DFT results

Au1 Cd1 K1 S2 (space group P2/c, #13); HSE06 hybrid DFT; calculated energy band gap: 2.98 eV
Li2TeI6 (space group P-31m); optB88-vdW; calculated energy band gap: 1.33 eV
Cs1 K1 Li2 Te2 (space group P-3m1, #164); r2SCAN meta-GGA; calculated energy band gap: 2.96 eV
Ni1 Pt1 V10 (space group P-1, #2); HSE06 hybrid DFT; calculated energy band gap: 0.00 eV